{"compound": "glassy ZrSiO4", "system": "reaction Si-O + NH3 → Si-NH2 + H-O of one molecule with one Si-O bond, mean value for 3 representative bonds", "method": "r2SCAN on r2SCAN+rVV10 geometries", "remark": "barely checked against measurements; a learned potential made the glass; probably about 0.2 eV too low, to judge by coupled cluster on molecules; the search is unsure in glasses with a metal; at some sites a higher saddle may lie on the way", "energy of the activated complex relative to the free gas and the bare glass [eV]": 2.39}
{"compound": "a-SiO2 with 4.1 F/nm²", "system": "etch step (*O)2SiF2 + Cl(g) → (*O)SiClF2 + *O• (Cl• breaking the Si-O back bond, from the Si side), site with one Si atom initially bonded to two F (1.56, 1.58 Å) and two O (1.60, 1.61 Å), 1.45 nm² surface cell", "method": "rev-vdW-DF2//r2SCAN+rVV10", "remark": "r2SCAN+rVV10 missed its lab check on barriers; a lower path may exist; one patch of a glass that a learned potential made; one site of one small amorphous model; semilocal DFT tends to lower or remove radicals' barriers; the surface is metastable, as it has a lower form; without the halogen atom's spin-orbit coupling", "transition-state energy relative to the separated reactants [eV]": 1.28}